Computed values

compound; system; functional; remark; result
pristine (010) facet of Pnma NiSi (smallest lattice constant b); "surface Ni atom (bonded to 4 Si, and to F of the adsorbate; 0.1 Å above the adsorbate-free surface's top heavy atom) beside intact adsorbed WF6, adsorption density 0.89 nm⁻²"; PBEsol ΔSCF on r²SCAN+rVV10 geometries; "its lab check passed, but had no case like this; the thin slab distorts; the surface is metastable, as it has a lower form; partly dissociated, with a bond stretched by over 18%; its calibration, in a metal, may not carry over; at best metastable, as a reacted form is lower"; Ni 2p3/2 core-electron binding energy (CEBE) from EF on a scale anchored to one measured line 852.67 eV
bare NiAl(110); "surface Ni atom (bonded to 6 Al and 4 Ni, and to C of the adsorbate; level with the adsorbate-free surface's top heavy atom; Ni-Al 2.47 to 2.56 Å, Ni-Ni 2.83 to 2.92 Å, Ni-adsorbate C 1.94 Å) beside reacted W(CO)6 (split into C5O5W (on Al and Ni) and CO (on Ni)), coverage 1.08 per nm²"; PBEsol ΔSCF on r²SCAN+rVV10 geometries; "its lab check passed, but had no case like this; other products may be lower"; "Ni 2p3/2 core-electron binding energy (CEBE) from EF on a scale anchored to one measured line 853.18 eV; EB(Ni 2p3/2) − EB(substrate Ni 2p3/2) 0.30 eV"